Computed values

ZnCr2GeO6 [R3], Sn substituting for Ge (Sn_Ge), 1 out of 4 | vdW-DF-C09 | total spin moment ms of the cell 24 Bohr magnetons | highest spin magnetic moment among all atomic sites 2.833 Bohr magnetons
Ba2In [Pnma] | r²SCAN | electronic density of states near the Fermi level (within about 0.4 eV) 1.109 states/eV per atom
ZrTiSi [I4/mmm] | HSE | computed band gap 0.00 eV
ScZr4TiSi4 [P4/m] | GGA-PBEsol | electronic density of states near the Fermi level (within about 0.4 eV) 0.830 states/eV per atom
CsZn4P2As [P4/mmm] | DD-RSH-CAM | computed width of the largest electronic gap close to EF 1.232 eV | computed ε(lowest unoccupied) − ε(highest occupied) 1.232 eV
Hf3AuGa3(001) [C2/m], slab thickness = 12.5 Å | GGA-PBEsol | electronic density of states near the Fermi level (within about 0.2 eV) 0.815 states/eV per atom
epsilon-InSe, Y substituting for In (Y_In) (site 2 of 2), 1 out of 16 | MACE-MPA-0+D3(BJ) (machine-learned potential) | substitution energy E_sub -1.22 eV
ordered Cd0.8Zn0.2S0.8Te0.2 [R3m] | Stillinger-Weber (force field) | compression modulus 68 GPa
LaNi4Zn8 [C2/m] | r2SCAN+SOC | electronic density of states near the Fermi level (within about 0.4 eV) 0.540 states/eV per atom
Nb2NiPt [C2/m] | r²SCAN | volume 15.2 Å3/atom
Sn2TeS6 [P-31m], two-dimensional crystal, N = 4 layers | TM | electron affinity (EA) 4.88 eV
YScIn2N4 [P21/m] | r2SCAN+SOC | effective mass of electrons 0.18 m0